First-principles data

With PBEsol, we obtain for Fe₂AuNi₄ in Imm2 a cell volume per atom of 11.7 Å³/atom.
Calculations on gamma-MgH₂ with LDA yield an average electron effective mass of 0.51 m_e.